[r2SCAN] TiCrAs (P-62m, #189), neutral Cr-on-As antisite defect (next to 3 Cr and 6 Ti), 27-atom cell: DOS near E_F (about ±0.4 eV) = 0.549 states/eV per atom
[r2SCAN] Ir6InAl (P4/mmm), Co substituting for Ir (next to 4 In and 8 Ir), 1 in 24: DOS near E_F (about ±0.4 eV) = 0.919 states/eV per atom, electron spin polarization in an energy window around E_F = -2.75 %, total spin moment per cell = 1.967 μ_B, largest on-site spin moment = 1.881 μ_B